First-principles data

| Crystal | Symmetry | Method | E_vac − E_VBM [eV] |
|---|---|---|---|
| InSi₂P (010) | Pca2₁, orthorhombic | r2SCAN+rVV10 | 4.90 |